DFT results

[r²SCAN] magnesium titanium carbide (Mg2Ti2C) in R-3m: formation energy = -0.44 eV per atom
[r²SCAN] K2Ca3Si3O10 in C2/c: density = 3.10 g/cm³, energy above competing phases = -3 meV/atom, cohesive energy = 5.86 eV/atom
[PBEsol, Reuss's bound at 300 K] LaAg(CO3)2 in R3: Reuss bulk modulus at 300 K by PBEsol = 40 GPa
[r²SCAN] GeHPO3·H2O in P1: volume = 11.8 Å³ per atom
[GGA-PBE] scandium zirconium sulfide (Sc3ZrS4) in Pm-3m: volume = 17.8 Å³ per atom
[r²SCAN] zirconium nickel phosphide (ZrNiP) in P63/mmc: share of sunlight that a flat surface absorbs = 52 %, plasmonic quality −ε1/ε2 at 633 nm = 0.00, reflectance at 633 nm = 44 %, contrast of the reflectance between polarisations at 633 nm = 6 points, ratio of the second-greatest to the greatest of the three principal plasma energies = 0.84
[a calculation of effective masses (r2SCAN on HSE06's structure, without spin-orbit coupling)] cesium lead oxide (Cs2Pb2O3) in R-3m: mean hole mass in r2SCAN = 0.40 mₑ, density-of-states mass of the electrons = 0.75 mₑ, electron mass in the lightest direction = 0.42 mₑ, electron mass in the heaviest direction = 0.60 mₑ, electrons' distance to the next band at their edge = 0.00 eV, density-of-states mass of the holes = 0.37 mₑ
[r2SCAN+rVV10] SrScAs in I4/mmm: calculated band gap = 0.00 eV
[r2SCAN+rVV10] cesium tantalum sulfide (CsTaS3) in Cmc21: formation energy = -1.37 eV per atom
[HSE] CuZnTeI in R3m: calculated least direct gap = 2.30 eV, density = 5.52 g/cm³, energy above competing phases = 11 meV/atom
[r²SCAN] YBi intermetallic in P63/mmc: volume = 32.1 Å³ per atom
[r²SCAN] antiperovskite Ti3InC in Pm-3m: formation energy = -0.65 eV per atom
[r²SCAN] CaSiN2 in P41212: density = 3.22 g/cm³, cohesive energy = 5.50 eV/atom
[r2SCAN+rVV10] copper oxide (Cu3O4) in Pm-3n: density = 5.93 g/cm³, energy above competing phases = 157 meV/atom, cohesive energy = 3.95 eV/atom, states at Fermi level = 0.45 per eV per atom
[r²SCAN] AlAsO4 in P3121: formation energy = -2.17 eV per atom; vs experiment: formation enthalpy = -1431.1 kJ/mol (298.15 K)
[r2SCAN, from the Fermi surface] CaGa in Cmcm: mean plasma frequency = 4.17 eV